We ran r²SCAN on tetragonal Al3AsN2 [I-4m2, no. 119] (ε_biax = -0.75% in the (001) plane) and found that its out-of-plane strain normal to (001) is 1.167 %.
We ran r²SCAN on Sc2ZnSb4 [P-4m2] (+1.6% biaxial strain in the (001) plane) and found that its out-of-plane strain normal to (001) is -2.295 %.
We ran r²SCAN on tetragonal Sr3Zn [P4/mmm, no. 123] (ε_biax = +2% in the (001) plane) and found that its out-of-plane strain normal to (001) is -1.924 %.
We ran r²SCAN on tetragonal InN5Sc4 [I4/m, no. 87] (ε_biax = -0.75% in the (001) plane) and found that its out-of-plane strain normal to (001) is 0.499 %.
We ran GGA-PBEsol on tetragonal Fe2O3Pr2Se2 [I4/mmm, no. 139] (ε_biax = +1.5% in the (001) plane) and found that its out-of-plane strain normal to (001) is -1.760 %.
When tetragonal Ag2CaGe2 [I4/mmm, no. 139] (ε_biax = +4.5% in the (001) plane) is calculated with r²SCAN, the out-of-plane strain normal to (001) is -4.281 %.
We ran GGA-PBEsol on tetragonal As3RbZn4 [P4/mmm, no. 123] (ε_biax = -0.5% in the (001) plane) and found that its out-of-plane strain normal to (001) is 0.355 %.
We ran r²SCAN on tetragonal AlLu3Ru2 [P4/mmm, no. 123] (ε_biax = -3.6% in the (001) plane) and found that its out-of-plane strain normal to (001) is 4.292 %.
When tetragonal BiN2U2 [I4/mmm, no. 139] (ε_biax = +1.6% in the (001) plane) is calculated with GGA-PBEsol, the out-of-plane strain normal to (001) is -1.591 %.
We ran r²SCAN on tetragonal Ga5Mn2 [P4/mbm, no. 127] (ε_biax = -3% in the (001) plane) and found that its out-of-plane strain normal to (001) is 1.162 %.
We ran GGA-PBEsol on AgNi2VS4 [P-42m] (+1% biaxial strain in the (001) plane) and found that its out-of-plane strain normal to (001) is -0.576 %.
When tetragonal Al5Ir3Pt2 [P4/mmm, no. 123] (ε_biax = +2% in the (001) plane) is calculated with r²SCAN, the out-of-plane strain normal to (001) is -3.435 %.
When CaZnSiGeN4 [I-4] (+1% biaxial strain in the (001) plane) is calculated with HSE, the out-of-plane strain normal to (001) is -1.826 %.
When BaVNiP2 [I-4m2] (+2% biaxial strain in the (001) plane) is calculated with GGA-PBEsol, the out-of-plane strain normal to (001) is -1.973 %.
When tetragonal CdN2Si [I-42d, no. 122] (ε_biax = -1.2% in the (001) plane) is calculated with HSE, the out-of-plane strain normal to (001) is 1.625 %.
We ran GGA-PBEsol on tetragonal Co9Ga2Zn [P4/mmm, no. 123] (ε_biax = -4.5% in the (001) plane) and found that its out-of-plane strain normal to (001) is 6.829 %.